| Compound | System | Theory | Remark | Result |
|---|---|---|---|---|
| isolated neutral Ti–Lu atom pair | lowest electronic state found, classical scattering by the repulsive part of the potential, Lu striking Ti at rest, by laboratory energy | scalar-relativistic r2SCAN | not checked against measurements | nuclear stopping cross section (at 466 eV) 626 eV Å²; nuclear stopping cross section (at 1397 eV) 1200 eV Å²; nuclear stopping cross section (at 4655 eV) 2260 eV Å²; nuclear stopping cross section (at 13966 eV) 3620 eV Å² |
| isolated neutral K–Xe atom pair | lowest electronic state found, classical scattering by the repulsive part of the potential, Xe striking K at rest, by laboratory energy | scalar-relativistic r2SCAN | not checked against measurements | nuclear stopping cross section (at 436 eV) 824 eV Å²; nuclear stopping cross section (at 1307 eV) 1400 eV Å²; nuclear stopping cross section (at 4358 eV) 2260 eV Å²; nuclear stopping cross section (at 13074 eV) 3320 eV Å² |
| an isolated pair of neutral Be and Ca atoms | lowest electronic state found, classical scattering by the repulsive part of the potential, Be striking Ca at rest, by laboratory energy | scalar-relativistic r2SCAN | not checked against measurements | nuclear stopping cross section (at 122 eV) 71.2 eV Å²; nuclear stopping cross section (at 367 eV) 102 eV Å²; nuclear stopping cross section (at 1225 eV) 130 eV Å²; nuclear stopping cross section (at 3675 eV) 141 eV Å² |
| an isolated pair of neutral O and La atoms | lowest electronic state found, classical scattering by the repulsive part of the potential, O striking La at rest, by laboratory energy | scalar-relativistic r2SCAN | not checked against measurements; the basis may hold a barely bound electron too tightly | nuclear stopping cross section (at 3346 eV) 266 eV Å² |
| isolated neutral Mn–La atom pair | lowest electronic state found, classical scattering by the repulsive part of the potential, Mn striking La at rest, by laboratory energy | scalar-relativistic r2SCAN | not checked against measurements | nuclear stopping cross section (at 140 eV) 228 eV Å²; nuclear stopping cross section (at 419 eV) 450 eV Å²; nuclear stopping cross section (at 1396 eV) 846 eV Å²; nuclear stopping cross section (at 4187 eV) 1350 eV Å² |
| an isolated pair of neutral K and Pt atoms | lowest electronic state found, classical scattering by the repulsive part of the potential, K striking Pt at rest, by laboratory energy | scalar-relativistic r2SCAN | not checked against measurements | nuclear stopping cross section (at 120 eV) 141 eV Å²; nuclear stopping cross section (at 360 eV) 269 eV Å²; nuclear stopping cross section (at 1200 eV) 501 eV Å²; nuclear stopping cross section (at 3601 eV) 784 eV Å² |
| an isolated pair of neutral Zn and La atoms | lowest electronic state found, classical scattering by the repulsive part of the potential, La striking Zn at rest, by laboratory energy | scalar-relativistic r2SCAN | not checked against measurements | nuclear stopping cross section (at 312 eV) 624 eV Å²; nuclear stopping cross section (at 937 eV) 1170 eV Å²; nuclear stopping cross section (at 3125 eV) 2210 eV Å²; nuclear stopping cross section (at 9374 eV) 3520 eV Å² |
| an isolated pair of neutral H and F atoms | lowest electronic state found, classical scattering by the repulsive part of the potential, F striking H at rest, by laboratory energy | scalar-relativistic r2SCAN | not checked against measurements | nuclear stopping cross section (at 1985 eV) 68.8 eV Å²; nuclear stopping cross section (at 5954 eV) 88.7 eV Å²; nuclear stopping cross section (at 19848 eV) 80.3 eV Å² |